Simulation summary

beta-trisilicon tetranitride (P6_3/m, #176), point defect Mg_Si, charge -1, spin 1/2, about Cs symmetry, nucleus: N with 3 Si at 1.74 to 1.77 Å, 2.85 Å from the atom with the most spin, mean of 2 alike; hybrid DFT (HSE06); net p spin on the atom (in its PAW sphere): 0.059 electrons
monoclinic ZrO2 (P21/c), As on Zr's site, charge -2, spin 1/2, about C1 symmetry, nucleus: O with 1 As at 1.85 Å and 2 Zr at 2.04 to 2.19 Å, 1.85 Å from the atom with the most spin; hybrid DFT (HSE06) (remark: this charge is never the stable one); net p spin on the atom (in its PAW sphere): 0.033 electrons
quartz (silicon(IV) oxide) (P3_221, #154), C_O–B_Si center, charge -1, spin 1, about C1 symmetry, nucleus: O with 1 B at 1.47 Å and 1 Si at 1.58 Å, 2.53 Å from the atom with the most spin; hybrid DFT (HSE06); net p spin on the atom (in its PAW sphere): 0.020 electrons
sapphire (aluminum(III) oxide), point defect Cu_Al, charge +1, spin 1/2, about C1 symmetry, nucleus: O with 3 Al at 1.87 to 1.99 Å and 1 Cu at 1.92 Å, 1.92 Å from the atom with the most spin; hybrid DFT (HSE06); net p spin on the atom (in its PAW sphere): 0.092 electrons
monoclinic HfO2 (P21/c), Ti on Hf's site next to a vacancy of O, charge 0, spin 1, on the O site with 3 Hf at a mean 2.08 Å, about C1 symmetry, nucleus: O with 4 Hf at 2.12 to 2.32 Å, 4.33 Å from the atom with the most spin; hybrid DFT (HSE06); net p spin on the atom (in its PAW sphere): 0.013 electrons
c-boron nitride, point defect V_B, charge -1, spin 1, about Cs symmetry, nucleus: N with 3 B at 1.51 to 1.52 Å, with the most spin, mean of 2 alike; hybrid DFT (HSE06); net p spin on the atom (in its PAW sphere): 0.440 electrons
wurtzite gallium mononitride, point defect Fe_Ga, charge 0, spin 5/2, about C3v symmetry, nucleus: N with 3 Ga at 1.95 Å and 1 Fe at 1.97 Å, 1.97 Å from the atom with the most spin; hybrid DFT (HSE06); net p spin on the atom (in its PAW sphere): 0.098 electrons
ordered Hf0.5Zr0.5O2 (Pc, #7), point defect O_i, polar orthorhombic phase, Hf and Zr in alternate (001) planes, charge +1, spin 1/2, about C1 symmetry, nucleus: O with 2 Zr at 2.13 to 2.32 Å and 2 Hf at 2.15 to 2.23 Å, 2.57 Å from the atom with the most spin; hybrid DFT (HSE06) (remark: this charge is never the stable one); net p spin on the atom (in its PAW sphere): 0.012 electrons